First-principles data

When triclinic GaAlSTeSe (P1) is calculated with MS2 (remark: doubtful: it includes the strain energy of another functional's geometry), the energy of mixing from GaAlSSe2 and GaAlSTe2 in the Cc structure is 8.662 meV/atom.